Simulation summary

r²SCAN gives ZrNiIn (Pmma) a product of resistivity and electron mean free path along the least favourable axis of 151 ×10⁻¹⁶ Ω m².
r2SCAN+rVV10 predicts that orthorhombic Ba4SbOTe (Cmcm, orthorhombic) has a product of resistivity and electron mean free path along the least favourable axis of 62.7 ×10⁻¹⁶ Ω m².